[transition-state theory on optB88-vdW//r²SCAN+rVV10 (no better than guessing on published processes)] bare TiN(100) versus amorphous SiO2 with 4.1 OH per nm², initial uptake of RuO4 after the inhibitor trimethoxy(phenyl)silane (100 Pa; a full layer wherever it stays), precursor at 10 Pa (remark: r2SCAN+rVV10 missed its lab check on sticking probabilities; first steps on ideal surfaces, not a film's selectivity; one patch of a glass that a learned potential made; the slab has a lower form; this approach missed its lab check on selectivity; uptake on TiN(100) may be too high): lg of the uptake rate on TiN(100) relative to that on SiO2, at 250 °C = 6.0, lg of the uptake rate on TiN(100) relative to that on SiO2, at 350 °C = 6.0